TiWRe (space group P4mm) by DFT (r2SCAN) => volume 15.3 Å³ per atom
BaMg4Pb2 (space group P4_2/mnm), without spin polarization by DFT (r2SCAN) => volume 28.5 Å³ per atom